{"compound": "cubic Al3 As4 Ga1", "space_group": "#215", "system": "As 3d core electrons, reference: arsenic, in space group 166", "method": "r2SCAN meta-GGA", "binding energy from the valence band top [eV]": 40.00, "binding energy shift [eV]": -1.70, "initial state part of the shift [eV]": -2.20, "screening part of the shift [eV]": 0.49}
{"compound": "tetragonal copper zinc tin sulfide (Cu2ZnSnS4)", "space_group": "#82", "system": "S 2p core electrons, reference: 2H-TaS2, in space group 194", "method": "r2SCAN meta-GGA", "binding energy from the valence band top [eV]": 162.18, "binding energy shift [eV]": 1.37, "initial state part of the shift [eV]": 0.98, "screening part of the shift [eV]": 0.39}
{"compound": "orthorhombic Ca3 O1 Si1", "space_group": "#62", "system": "O 1s core electrons", "method": "HSE06 hybrid DFT", "binding energy from the valence band top [eV]": 529.63}
{"compound": "orthorhombic lanthanum yttriate (LaYO3)", "space_group": "#73", "system": "Y 3d core electrons, reference: yttrium, in space group 194", "method": "r2SCAN meta-GGA", "binding energy from the valence band top [eV]": 154.85, "binding energy shift [eV]": -0.95, "initial state part of the shift [eV]": -3.30, "screening part of the shift [eV]": 2.34}
{"compound": "kesterite CZGS", "system": "S 2p core electrons, reference: 2H-TaS2, in space group 194", "method": "r2SCAN meta-GGA", "binding energy from the valence band top [eV]": 162.32, "binding energy shift [eV]": 1.51, "initial state part of the shift [eV]": 1.01, "screening part of the shift [eV]": 0.50}
{"compound": "stannite-type Cu2ZnSiTe4", "system": "Cu 2p core electrons, reference: copper, in space group 225", "method": "r2SCAN meta-GGA", "binding energy from the valence band top [eV]": 932.85, "binding energy shift [eV]": 0.15, "initial state part of the shift [eV]": -0.72, "screening part of the shift [eV]": 0.87}
{"compound": "Sr2ScAlS5", "space_group": "Cmc21", "system": "Al 2p3/2 core level", "method": "HSE06 hybrid DFT", "binding energy from the valence band top [eV]": 72.64}
{"compound": "calcite-type ferric borate", "space_group": "#167", "system": "O 1s core electrons", "method": "HSE06 hybrid DFT", "binding energy from the valence band top [eV]": 527.37}